Computed values

Q: What does r²SCAN-D4//PBE0-D3(BJ) give for the gas-phase reaction TaF5(NHMe2) → TaF5 + HNMe2 (remark: not checked against measurements)?
A: The DH_298 (bond dissociation enthalpy) is 140.5 kJ mol⁻¹.

Q: What does LC-ωPBE-D3(BJ)/SMD//B3LYP-D4 give for the wet chemical oxidation of the Si-Si bond in silicon (cluster model Si(SiH$_3$)$_2$(OH)-SiH$_3$) by aqueous HO$_2$⁻ (without extra explicit H₂O, c(etchant) = 1 mol/L, stepwise oxidation route) (remark: this method missed its lab check; the change with temperature is unreliable; with so few waters the separated reactants lie too high, so the etchant seems too reactive)?
A: The log10 of the reaction rate per bond in 1/s from the Eyring equation at 80 °C with 1 M etchant is 6.1.